Simulation summary

| Crystal | Symmetry | System | Method | Remark | Result |
|---|---|---|---|---|---|
| BaRhPdSb2 | - | (100) film, about 9 Å thick (on the ordered crystal's own axes), with Ir for the outermost Rh | DFT (PBEsol) | - | avg. NN distance r_NN 2.733 Å; vertical height h between the lowest and highest atoms 7.360 Å; distance from a substituent to the closest unsubstituted atom of the slab 2.577 Å |
| CeCu2In(110) surface | Fm-3m, No. 225 | 9.4 Å thick layer | DFT (PBEsol) | - | near-E_F spin polarization 40.34 %; maximum spin magnetic moment on a single atom 0.762 Bohr magnetons |
| Mg6ZnIn2 | P-62m | - | mBEEF | - | computed energy gap 0.00 eV |
| Hg5Se4Te4Zn3 | P1, No. 1 | - | DFT (PBEsol) | - | volume 29.0 Å³/atom |
| TaAg2Cu | P4/mmm | - | DFT-LDA | - | computed energy gap 0.00 eV |
| BSn3Zr5 | P6_3/mcm, No. 193 | In on the Sn site, 1 out of 12 | r²SCAN+SOC | doubtful: it includes the strain energy of another functional's geometry | ΔE_sub 0.69 eV |
| Fe5GaSn2 | Cmmm | - | BEEF-vdW | doubtful: it includes the strain energy of another functional's geometry | formation energy referenced to the Cmmm phases of Fe5Ga3 and Fe5Sn3 8.004 meV/atom |
| double perovskite GeLa2MgO6 | - | Eu on the La site, 1 out of 6 | DSH | doubtful | computed maximum bandgap in the neighbourhood of the Fermi energy 6.949 eV |
| YW4O12 | I4/mmm | neutral Y interstitial, 34-atom cell | r2SCAN meta-GGA | - | max. displacement of host atoms 0.156 Å |
| CuMoTi6 | I4/mmm, No. 139 | - | MACE-MPA-0 (machine-learned potential) | - | bulk modulus K 130 GPa |
| S4SeTeW3 | Cm, No. 8 | - | r²SCAN+D3(BJ) | - | electron band mass 0.57 m_0 |
| MoP | P3m1, No. 156 | Hf on the Mo site, 1 out of 18 | r²SCAN+SOC | doubtful: it includes the strain energy of another functional's geometry | ΔE_sub -0.72 eV |
| AuNaPbTe2 | P-1, No. 2 | Bi on the Pb site, 1 out of 6 | r2SCAN meta-GGA | - | a 4.966 Å; b lattice parameter 7.905 Å; c-axis length 8.384 Å; average nearest-neighbor distance at the 6-coordinate dopant site 3.250 Å; relative change in mean atomic volume -0.367 % |
| Au4BiIn | Cmcm, No. 63 | Pb on the In site, 25% Pb-doped | r2SCAN meta-GGA | - | a 3.840 Å; b lattice parameter 19.10 Å; average nearest-neighbor distance at the 6-coordinate dopant site 3.001 Å; relative change in mean atomic volume 1.110 % |
| Co6Fe3NiPd5 | Cm, No. 8 | - | EAM (force field) | - | volume 12.6 Å³/atom |
| Ga3Ir2RhZr3 | P-62m, No. 189 | - | r2SCAN meta-GGA | - | a 7.211 Å; c-axis length 3.411 Å; density 10.49 g/cm3; avg. NN distance r_NN 2.666 Å; minimum distance between any two atoms 2.568 Å |